Simulation summary

[r2SCAN+rVV10] Sr3As4(110) (Fdd2) grown on ZrOS(100) (P2_13): interfacial work of separation = 1.61 J/m², shortest nearest-neighbor distance across the interface = 2.33 Å, interface dipole = -0.942 eV
[r2SCAN+rVV10] Pa-3 PdAs2(110) on Pnma TiSi(110): interfacial work of separation = 2.02 J/m², shortest nearest-neighbor distance across the interface = 2.35 Å, contact potential V_c = 0.751 eV
[r2SCAN+rVV10 with HSE06 band edges] HfIr3(110) (Pm-3m)/ScAlN2(110) (Pmc2_1) [wurtzite (10-10)] interface (remark: this method failed a lab check: a barrier's change between two metals on one substrate): electron Schottky barrier = 2.14 eV, hole Schottky barrier = 2.07 eV
[r2SCAN+rVV10 with HSE06 band edges] MgF2(100) (P4_2/mnm)/BaTiO3(100) (Amm2) heterointerface: valence band lineup (MgF2 measured from BaTiO3) = -3.44 eV, conduction band lineup (MgF2 measured from BaTiO3) = 2.68 eV